First-principles data

Hf3Ti3Si4 (Amm2)
functional: r²SCAN
enthalpy of formation: -0.79 eV per atom

CsHg2GaSe4 (I222)
functional: r²SCAN
enthalpy of formation: -0.71 eV per atom

BaRhCu2 (R3m)
functional: OFR2
remark: doubtful: it includes the strain energy of another functional's geometry
enthalpy of formation: -0.09 eV per atom

SrCa3Rh2Ag2N2 (Fmmm)
functional: GGA-PBEsol
enthalpy of formation: -0.55 eV per atom